Calculated properties

At the PBEsol level, Ti5Si3 (P6_3/mcm, No. 193) shows a net magnetic moment of 0.00 μB/atom.

According to AM05, Fe2Ge3 (P-4c2, No. 116) has a net magnetic moment of 0.00 μB/atom.